| Compound | Space group | Case | Theory | Remark | Result |
|---|---|---|---|---|---|
| TaSn4S7Se3 | P3m1 | Sn(Se)⁰ defect (site 2 of 3), 45 atoms per supercell, pure elements as reference | rev-vdW-DF2 | doubtful: it includes the strain energy of another functional's geometry | formation energy 0.24 eV |
| Zr3Ni8Al | Cm | neutral Ni vacancy (site 1 of 4), 36-atom cell | HSEsol | - | electronic density of states near the Fermi level (within about 0.4 eV) 0.497 states/eV per atom |